Simulation summary

formula; symmetry; case; functional; result
SiSSe; P2_1/c; two-dimensional (2D) nanosheet, 1 layer; HISS; theoretical minimum direct energy gap 4.527 eV
Ti6CSb2; Fm-3m; (111) surface plane, 19.1 Å film; r2SCAN+D3(BJ)+SOC; work function Φ 4.0 eV
NaBeP; P4/nmm; (100) surface plane, 9.4 Å film; HSE; surface energy σ 0.6 J/m2
MgSc2In; Pmmm; (110) surface, 10.3 Å film; HSE; density of electronic states g(E) within roughly 0.2 eV on either side of the Fermi level 0.943 states/eV per atom